When tetragonal AuScTe2 (space group I-42d) is calculated with PET-MAD-S 1.6+D3(BJ) (machine-learned potential), the lowest optical-branch frequency at the BZ center (negative for an imaginary mode) is -27.12 1/cm.
We ran HSE06 on ScAu4 (space group I4/m) and found that its cell volume per atom is 17.7 A^3/atom.
We ran PET-OMat-S (machine-learned potential) on orthorhombic ordered HgSe0.2Te0.8 (space group Imm2) and found that its B_0 is 32 GPa.
We ran rVV10 on cubic Ta2MoIr (space group Fm-3m) and found that its formation energy is -0.37 eV atom⁻¹.
When tetragonal LaPtBN (space group P4/nmm) is calculated with r2SCAN, the formation energy is -1.25 eV atom⁻¹.
When Mg4IrAgSn2 (space group P-6m2) is calculated with HSE06, the theoretical band gap is 0.00 eV.
We ran HSEsol on monoclinic In3Se2S2 (space group C2/m) and found that its cell volume per atom is 23.1 A^3/atom.
When D022 VPd3 is calculated with SevenNet-l3i5 (machine-learned potential) (remark: without LO-TO splitting), the maximum zone-center phonon frequency (no LO-TO splitting) is 228 1/cm.
When tetragonal AgCuAl2 (space group I-4m2) (lattice parameters set to AgCuZn2 values) is calculated with r2SCAN, the nearest-neighbor distance averaged over all atoms is 2.637 Å and the Al-site bond length averaged over the 12 nearest neighbours is 2.712 Å.
We ran PBEsol on monoclinic YScInN3 (space group P2/m) and found that its B_0 is 184 GPa.
When orthorhombic InAl2P2As (space group Imm2) is calculated with PET-OMat-S+D3(BJ) (machine-learned potential), the cell volume per atom is 22.6 A^3/atom.
When trigonal ordered Rb0.5K1.5NaP (space group P3m1) is calculated with PBEsol, the C13 is 9.79 GPa, the C33 is 25.62 GPa, the C44 is 10.36 GPa, the Poisson's ratio (Voigt–Reuss–Hill average) is 0.246, the polycrystalline longitudinal sound velocity is 3.906 km/s and the aggregate shear-wave velocity V_S is 2.268 km/s.